{"compound": "Ca6RhAg5", "space_group": "Cmmm", "method": "r2SCAN", "mean Bader charge (Ca) [e]": 1.32, "mean Bader charge (Rh) [e]": -1.84, "mean Bader charge (Ag) [e]": -1.22}
{"compound": "La2RuIr3Sb4", "space_group": "P-4m2", "method": "r2SCAN", "mean Bader charge (La) [e]": 1.61, "mean Bader charge (Ru) [e]": -0.51, "mean Bader charge (Ir) [e]": -1.26, "mean Bader charge (Sb) [e]": 0.27}
{"compound": "EuNiB3O7", "space_group": "Cmme", "method": "r2SCAN+U", "mean Bader charge (Eu) [e]": 2.09, "mean Bader charge (Ni) [e]": 1.36, "mean Bader charge (B) [e]": 2.43, "mean Bader charge (O) [e]": -1.53}
{"compound": "Sr2CoB10", "space_group": "Pbam", "method": "r2SCAN", "mean Bader charge (Sr) [e]": 1.47, "mean Bader charge (Co) [e]": 0.21, "mean Bader charge (B) [e]": -0.31}
{"compound": "Na3P", "space_group": "P63cm", "method": "r2SCAN", "mean Bader charge (Na) [e]": 0.77, "mean Bader charge (P) [e]": -2.32}
{"compound": "TbZn3", "space_group": "Pnma", "method": "r2SCAN", "mean Bader charge (Tb) [e]": 1.48, "mean Bader charge (Zn) [e]": -0.49}
{"compound": "TlCrSnBr6", "space_group": "P312", "method": "r2SCAN+U+rVV10", "mean Bader charge (Tl) [e]": 0.73, "mean Bader charge (Cr) [e]": 1.50, "mean Bader charge (Sn) [e]": 1.21, "mean Bader charge (Br) [e]": -0.57}
{"compound": "KPdNpSe3", "space_group": "Cmcm", "method": "r2SCAN+rVV10", "mean Bader charge (K) [e]": 0.82, "mean Bader charge (Pd) [e]": -0.07, "mean Bader charge (Np) [e]": 1.81, "mean Bader charge (Se) [e]": -0.85}
{"compound": "BaZnF4", "space_group": "Pnma", "method": "r2SCAN", "mean Bader charge (Ba) [e]": 1.74, "mean Bader charge (Zn) [e]": 1.50, "mean Bader charge (F) [e]": -0.81}
{"compound": "C36H16N4O2", "space_group": "P-1", "method": "r2SCAN+rVV10", "mean Bader charge (C) [e]": 0.18, "mean Bader charge (H) [e]": 0.08, "mean Bader charge (O) [e]": -1.20, "mean Bader charge (N) [e]": -1.29}
{"compound": "Rb3Ta2AsS11", "space_group": "Cc", "method": "r2SCAN+rVV10", "mean Bader charge (Rb) [e]": 0.84, "mean Bader charge (Ta) [e]": 2.10, "mean Bader charge (As) [e]": 0.77, "mean Bader charge (S) [e]": -0.68}
{"compound": "Ce2YN3", "space_group": "Immm", "method": "r2SCAN", "mean Bader charge (Ce) [e]": 1.78, "mean Bader charge (Y) [e]": 1.91, "mean Bader charge (N) [e]": -1.82}
{"compound": "K3Ce2NpN6", "space_group": "C2/m", "method": "r2SCAN", "mean Bader charge (K) [e]": 0.77, "mean Bader charge (Ce) [e]": 2.01, "mean Bader charge (Np) [e]": 2.37, "mean Bader charge (N) [e]": -1.45}
{"compound": "Sr6PtZn", "space_group": "P-31c", "method": "r2SCAN", "mean Bader charge (Sr) [e]": 0.89, "mean Bader charge (Pt) [e]": -2.81, "mean Bader charge (Zn) [e]": -2.50}
{"compound": "BaAgAu2", "space_group": "R-3m", "method": "r2SCAN", "mean Bader charge (Ba) [e]": 1.37, "mean Bader charge (Ag) [e]": 0.00, "mean Bader charge (Au) [e]": -0.69}
{"compound": "Ti3MoSn2", "space_group": "Cmmm", "method": "r2SCAN", "mean Bader charge (Ti) [e]": 1.03, "mean Bader charge (Mo) [e]": -0.84, "mean Bader charge (Sn) [e]": -1.13}
{"compound": "Ni4Pd2O9", "space_group": "P-3c1", "method": "r2SCAN+U", "mean Bader charge (Ni) [e]": 1.41, "mean Bader charge (Pd) [e]": 1.48, "mean Bader charge (O) [e]": -0.96}
{"compound": "Ca4Pd2Au3", "space_group": "P-3m1", "method": "r2SCAN", "mean Bader charge (Ca) [e]": 1.36, "mean Bader charge (Pd) [e]": -1.19, "mean Bader charge (Au) [e]": -1.02}
{"compound": "CsInSnBr4", "space_group": "I4mm", "method": "r2SCAN+rVV10", "mean Bader charge (Cs) [e]": 0.86, "mean Bader charge (In) [e]": 0.76, "mean Bader charge (Sn) [e]": 1.17, "mean Bader charge (Br) [e]": -0.70}
{"compound": "Ti3Te4Se2", "space_group": "P3m1", "method": "r2SCAN+rVV10", "mean Bader charge (Ti) [e]": 1.55, "mean Bader charge (Te) [e]": -0.70, "mean Bader charge (Se) [e]": -0.93}
{"compound": "Nb5Mn4Fe", "space_group": "P4/mmm", "method": "r2SCAN", "mean Bader charge (Nb) [e]": 0.74, "mean Bader charge (Mn) [e]": -0.73, "mean Bader charge (Fe) [e]": -0.77}
{"compound": "LaMoMnSi2", "space_group": "I-4m2", "method": "r2SCAN", "mean Bader charge (La) [e]": 1.47, "mean Bader charge (Mo) [e]": 0.10, "mean Bader charge (Mn) [e]": 0.36, "mean Bader charge (Si) [e]": -0.96}
{"compound": "SrAg2Al5", "space_group": "Immm", "method": "r2SCAN", "mean Bader charge (Sr) [e]": 1.36, "mean Bader charge (Ag) [e]": -2.24, "mean Bader charge (Al) [e]": 0.62}
{"compound": "V3W3B8", "space_group": "Pmm2", "method": "r2SCAN", "mean Bader charge (V) [e]": 1.27, "mean Bader charge (W) [e]": 0.74, "mean Bader charge (B) [e]": -0.75}